nickel monoboride [#194], +3% (0001) biaxial strain / DFT (r2SCAN) / near-Fermi-level density of states (DOS, window half-width ≈ 0.2 eV): 0.506 states/eV per atom / average Fermi velocity: 4.060 10⁵ m/s / energy relative to the unstrained structure: 12.55 meV/atom / average in-plane stress (tensile positive): 8.018 GPa
NiCoRu2 [#156] / AM05 / near-Fermi-level density of states (DOS, window half-width ≈ 0.2 eV): 1.214 states/eV per atom / average Fermi velocity: 3.054 10⁵ m/s / electron spin polarization in an energy window around EF: -19.47 % / maximum site-projected spin moment: 1.430 μ_B